With PBE+D3(BJ), we obtain for a 2D sheet of Hf₂P₃I₃ (space group Pm) (3 layers) (remark: doubtful: differences from other cells or methods may come from unequal k-meshes, smearings or other settings) a mean density of states in a window of roughly ±0.2 eV centred on E_F of 0.210 states/eV per atom.